compound, system, functional, remark, result
amorphous SiO2 with 4.1 F per nm², "etch step (*O)SiF3 + HCl(g) → *OH + SiClF3(g) (HCl breaking the last Si-O back bond; once the site has reacted with 1 HF), at the Si that starts bonded to F at 1.56, F at 1.57, F at 1.57 and O at 1.61 Å, whose 1.61 Å bond breaks, 1.45 nm² cell", r²SCAN+rVV10, "this method missed its lab check on barriers; one patch of a glass that a learned potential made; one site of one small amorphous model; the surface is metastable, as it has a lower form", activation barrier relative to the adsorbed reactants 1.27 eV; barrier height relative to the separated reactants 1.08 eV; ΔE‡_rev (adsorbed products → TS) 1.16 eV
dimer-reconstructed Si(100)-(2×1) surface with each dimer atom capped by one F, "etch step (*Si)2SiF2 + HF(g) → (*Si)SiF3 + *SiH (HF breaking the Si-Si back bond; once the site has reacted with 1 F2), in-plane supercell area: 1.18 nm2", HSE06-D3(BJ)//r²SCAN+rVV10, r2SCAN+rVV10 missed its lab check on barriers, "activation barrier relative to the adsorbed state 1.53 eV; TS energy relative to separated reactants 1.28 eV; Ea,rev 2.36 eV; overall barrier (largest rise from any state to a later one) 1.53 eV"
"clean Si0.5Ge0.5(001)-2×1, strained to the lattice of Si (−2.0%)", "reaction Si2H6(g) → Si2H5* + H* (dissociative adsorption) at the two atoms of one dimer (bare Ge and bare Ge), 2.36 nm² cell", HSE06-D3(BJ)//r²SCAN+rVV10, r2SCAN+rVV10 missed its lab check on barriers; one random arrangement of the alloy, activation barrier relative to the adsorbed state 0.62 eV; transition state energy with respect to the isolated reactants -0.21 eV; reverse reaction barrier 1.85 eV; overall energy barrier (largest rise from any state to a later one) 0.62 eV